DFT results

| compound | space group | case | theory | remark | result |
|---|---|---|---|---|---|
| CaAl2Si2-type BaCd2As2 | P-3m1 | arsenic interstitial (As_{i}) | HSE | further charges may be stable | transition level above valence band (+3/+2) 0.11 eV; transition level below conduction band (+3/+2) 0.87 eV; transition level above valence band (+2/+1) 0.11 eV; transition level below conduction band (+2/+1) 0.87 eV; transition level above valence band (+1/-1) 0.62 eV; transition level below conduction band (+1/-1) 0.36 eV |
| K3MnCrO8 | R3m | fluorine at the oxygen position (FO), 3a (0, 0, 0.87) | HSE | further charges may be stable | transition level above valence band (+1/0) 1.32 eV; transition level below conduction band (+1/0) 0.73 eV |